Computed values

r2SCAN+rVV10//rev-vdW-DF2 run on reaction Mo(EtCp)* → Mo(cyclo[C(CH2CH2)CHCHCHCH])* + H* on Mo(110) (remark: the same calculation in rev-vdW-DF2 missed its lab check) finished: activation energy (E_a) relative to the adsorbed reactant state = 0.74 eV
r2SCAN+rVV10//rev-vdW-DF2 run on loss of one H atom from adsorbed CCHCHCHO to the Ru(101̄1) surface, leaving CCHCHCO* and H* (remark: the same calculation in rev-vdW-DF2 missed its lab check) finished: activation energy (E_a) relative to the adsorbed reactant state = 0.25 eV